{"formula": "SnPb3MgSe5", "sg": "R3m", "xc": "r2SCAN meta-GGA", "lowest zone-center optical phonon frequency (negative if imaginary) [cm⁻¹]": 31.30}
{"formula": "WZr5", "sg": "C2/m", "case": "using the Ta5W cell parameters", "xc": "r2SCAN meta-GGA", "lowest zone-center optical phonon frequency (negative if imaginary) [cm⁻¹]": 26.97}